## α-quartz SiO2 (P3221), Y on Si's site
r²SCAN with HSE06 band edges + a polaron self-interaction correction results
remark: a charge may not be stable; this method missed its lab check on levels
zero phonon line (electron capture at charge 0): 4.98 eV
relaxation energy (electron capture at charge 0): 2.41 eV
mean phonon energy (electron capture at charge 0): 60 meV
classical barrier to nonradiative capture (electron capture at charge 0): 0.69 eV
emission width at 300 K (electron capture at charge 0): 0.99 eV

## CuAu-ordered AlGaAs$_{2}$, lead replacing aluminum (Pb$_{Al}$), alloy with an ordered atomic arrangement
r²SCAN with HSE06 band edges results
remark: this method missed its lab check on levels
zero phonon line (hole capture at charge 0): 1.39 eV
relaxation energy (hole capture at charge 0): 0.18 eV
mean phonon energy (hole capture at charge 0): 26 meV
lower bound on the Huang Rhys factor (hole capture at charge 0): 7.2
classical barrier to nonradiative capture (hole capture at charge 0): 1.97 eV
emission width at 300 K (hole capture at charge 0): 0.24 eV

## 3C-carborundum, tungsten in an interstitial position (W$_{i}$)
DFT-HSE06 results
remark: a lower state may be missing; this method missed its lab check on levels
zero phonon line (electron capture at charge +2): 1.17 eV
relaxation energy (electron capture at charge +2): 0.39 eV
mean phonon energy (electron capture at charge +2): 66 meV
lower bound on the Huang Rhys factor (electron capture at charge +2): 5.8
classical barrier to nonradiative capture (electron capture at charge +2): 0.40 eV
emission peak if radiative (electron capture at charge +2): 0.79 eV

## sellaite (magnesium difluoride), oxygen in an interstitial position (O$_{i}$)
DD-RSH-CAM results
remark: a lower state may be missing; this method missed its lab check on levels
zero phonon line (hole capture at charge -1): 7.92 eV
relaxation energy (hole capture at charge -1): 4.66 eV
mean phonon energy (hole capture at charge -1): 45 meV
lower bound on the Huang Rhys factor (hole capture at charge -1): 103.4
classical barrier to nonradiative capture (hole capture at charge -1): 0.57 eV
emission peak if radiative (hole capture at charge -1): 3.26 eV

## B-diniobium pentoxide (C2/c), germanium replacing niobium (Ge$_{Nb}$)
DD-RSH-CAM results
remark: this method missed its lab check on levels
zero phonon line (electron capture at charge 0): 2.92 eV
relaxation energy (electron capture at charge 0): 1.80 eV
mean phonon energy (electron capture at charge 0): 49 meV
lower bound on the Huang Rhys factor (electron capture at charge 0): 36.6
classical barrier to nonradiative capture (electron capture at charge 0): 0.17 eV
emission peak if radiative (electron capture at charge 0): 1.12 eV

## polar orthorhombic zirconium(IV) oxide, cerium replacing zirconium (Ce$_{Zr}$)
DFT-HSE06 results
remark: not checked against measurements
zero phonon line (hole capture at charge -1): 3.40 eV
relaxation energy (hole capture at charge -1): 1.02 eV
mean phonon energy (hole capture at charge -1): 74 meV
lower bound on the Huang Rhys factor (hole capture at charge -1): 13.8
classical barrier to nonradiative capture (hole capture at charge -1): 1.39 eV
emission peak if radiative (hole capture at charge -1): 2.38 eV

## cubic yttrium sesquioxide, tungsten replacing yttrium (W$_{Y}$), site 8a, first coordination shell 6 × O, average site–O distance 2.28 Å
DD-RSH-CAM results
zero phonon line (hole capture at charge +2): 3.58 eV
relaxation energy (hole capture at charge +2): 1.25 eV
mean phonon energy (hole capture at charge +2): 77 meV
lower bound on the Huang Rhys factor (hole capture at charge +2): 16.2
classical barrier to nonradiative capture (hole capture at charge +2): 1.07 eV
emission peak if radiative (hole capture at charge +2): 2.32 eV

## h-BN (P63/mmc), Ga on B's site
r²SCAN+rVV10 with HSE06 band edges results
remark: may be too deep
zero phonon line (hole capture at charge -2): 4.54 eV
relaxation energy (hole capture at charge -2): 1.02 eV
mean phonon energy (hole capture at charge -2): 93 meV
lower bound on the Huang Rhys factor (hole capture at charge -2): 11.0
classical barrier to nonradiative capture (hole capture at charge -2): 3.05 eV
emission width at 300 K (hole capture at charge -2): 0.74 eV

## zinc-blende boron monophosphide, chromium replacing boron (Cr$_{B}$)
r²SCAN with HSE06 band edges results
remark: this method missed its lab check on levels
zero phonon line (hole capture at charge 0): 1.03 eV

## zinc-blende ZnSe, phosphorus in an interstitial position (P$_{i}$)
DFT-HSE06 results
remark: a lower state may be missing; a charge may not be stable; this method missed its lab check on levels
zero phonon line (hole capture at charge 0): 1.34 eV
relaxation energy (hole capture at charge 0): 0.99 eV

## cubic indium aluminum arsenide In$_{3}$AlAs$_{4}$ (P$\bar{4}$3m), phosphorus in an interstitial position (P$_{i}$), alloy with an ordered atomic arrangement
DFT-HSE06 results
remark: a lower state may be missing; this method missed its lab check on levels
zero phonon line (hole capture at charge 0): 0.84 eV
relaxation energy (hole capture at charge 0): 0.76 eV

## α-diarsenic triselenide, carbon replacing arsenic (C$_{As}$), Wyckoff position 4e, coordinated by 3 Se at 2.42 Å on average
DD-RSH-CAM results
remark: this method missed its lab check on levels
zero phonon line (hole capture at charge -1): 1.59 eV
relaxation energy (hole capture at charge -1): 0.21 eV
mean phonon energy (hole capture at charge -1): 35 meV
classical barrier to nonradiative capture (hole capture at charge -1): 2.33 eV
emission peak if radiative (hole capture at charge -1): 1.38 eV
emission width at 300 K (hole capture at charge -1): 0.26 eV

## beta-Si3N4 (P63/m), Li on Si's site
DFT-HSE06 results
zero phonon line (electron capture at charge -2): 3.53 eV
relaxation energy (electron capture at charge -2): 0.91 eV
mean phonon energy (electron capture at charge -2): 98 meV
lower bound on the Huang Rhys factor (electron capture at charge -2): 9.3
classical barrier to nonradiative capture (electron capture at charge -2): 1.88 eV
emission peak if radiative (electron capture at charge -2): 2.62 eV

## wurtzite gallium mononitride, tungsten in an interstitial position (W$_{i}$)
DFT-HSE06 results
remark: a lower state may be missing; this method missed its lab check on levels
zero phonon line (electron capture at charge +3): 1.71 eV
relaxation energy (electron capture at charge +3): 1.17 eV

## B3 aluminium antimonide, carbon in an interstitial position (C$_{i}$)
r²SCAN+rVV10 with HSE06 band edges results
remark: a lower state may be missing; a charge may not be stable
zero phonon line (hole capture at charge -1): 1.08 eV

## 2H-molybdenum(IV) telluride (P6$_{3}$/mmc), titanium replacing molybdenum (Ti$_{Mo}$)
r²SCAN+rVV10 with HSE06 band edges results
remark: this method missed its lab check on levels
zero phonon line (hole capture at charge -2): 0.73 eV
relaxation energy (hole capture at charge -2): 0.05 eV
emission width at 300 K (hole capture at charge -2): 0.12 eV

## monoclinic indium aluminum nitride InAl$_{7}$N$_{8}$ (Cm), molybdenum replacing indium (Mo$_{In}$), alloy with an ordered atomic arrangement
r²SCAN with HSE06 band edges results
zero phonon line (electron capture at charge +2): 2.72 eV
relaxation energy (electron capture at charge +2): 0.67 eV
mean phonon energy (electron capture at charge +2): 93 meV
lower bound on the Huang Rhys factor (electron capture at charge +2): 7.2
classical barrier to nonradiative capture (electron capture at charge +2): 1.56 eV
emission width at 300 K (electron capture at charge +2): 0.60 eV

## C (Fd-3m), Mn on C's site
DFT-HSE06 results
remark: this method missed its lab check on levels
zero phonon line (hole capture at charge -1): 3.10 eV
relaxation energy (hole capture at charge -1): 0.05 eV
emission peak if radiative (hole capture at charge -1): 3.05 eV
emission width at 300 K (hole capture at charge -1): 0.12 eV

## Ge4Se3S (P-1), interstitial Cr, an ordered alloy
r²SCAN+rVV10 with HSE06 band edges results
remark: a lower state may be missing
zero phonon line (electron capture at charge +2): 0.95 eV

## zinc-blende GeSi, cobalt in an interstitial position (Co$_{i}$)
r²SCAN with HSE06 band edges results
remark: a lower state may be missing; a charge may not be stable
zero phonon line (hole capture at charge 0): 0.79 eV
relaxation energy (hole capture at charge 0): 0.11 eV
mean phonon energy (hole capture at charge 0): 36 meV
lower bound on the Huang Rhys factor (hole capture at charge 0): 3.0
classical barrier to nonradiative capture (hole capture at charge 0): 1.06 eV
emission width at 300 K (hole capture at charge 0): 0.19 eV

## ZnInGaO4 (R3m), Ba on In's site
r²SCAN with HSE06 band edges results
remark: this method missed its lab check on levels
zero phonon line (electron capture at charge 0): 2.28 eV
relaxation energy (electron capture at charge 0): 0.76 eV
mean phonon energy (electron capture at charge 0): 43 meV
lower bound on the Huang Rhys factor (electron capture at charge 0): 17.6
classical barrier to nonradiative capture (electron capture at charge 0): 0.77 eV
emission width at 300 K (electron capture at charge 0): 0.51 eV

## triclinic hafnium zirconate (HfZrO$_{4}$) (P$\bar{1}$), titanium in an interstitial position (Ti$_{i}$), alloy with an ordered atomic arrangement
DD-RSH-CAM results
remark: a lower state may be missing; this method missed its lab check on levels
zero phonon line (electron capture at charge +4): 3.59 eV
relaxation energy (electron capture at charge +4): 1.36 eV
mean phonon energy (electron capture at charge +4): 73 meV
lower bound on the Huang Rhys factor (electron capture at charge +4): 18.6
classical barrier to nonradiative capture (electron capture at charge +4): 0.91 eV
emission peak if radiative (electron capture at charge +4): 2.23 eV

## sinoite (disilicon dinitride oxide), gold in an interstitial position (Au$_{i}$)
DD-RSH-CAM results
remark: a lower state may be missing; the carriers may be the host's own; this method missed its lab check on levels
zero phonon line (hole capture at charge 0): 4.81 eV
relaxation energy (hole capture at charge 0): 1.05 eV
mean phonon energy (hole capture at charge 0): 71 meV
lower bound on the Huang Rhys factor (hole capture at charge 0): 14.7
classical barrier to nonradiative capture (hole capture at charge 0): 3.38 eV
emission peak if radiative (hole capture at charge 0): 3.76 eV

## monoclinic scandium aluminum nitride ScAl$_{7}$N$_{8}$ (Cm), hydrogen replacing nitrogen (H$_{N}$), ordered alloy, 4b site with 3 Al and 1 Sc nearest neighbors at an average distance of 1.91 Å
r²SCAN with HSE06 band edges results
zero phonon line (hole capture at charge +1): 2.87 eV
relaxation energy (hole capture at charge +1): 1.19 eV
mean phonon energy (hole capture at charge +1): 70 meV
lower bound on the Huang Rhys factor (hole capture at charge +1): 17.1
classical barrier to nonradiative capture (hole capture at charge +1): 0.59 eV
emission width at 300 K (hole capture at charge +1): 0.73 eV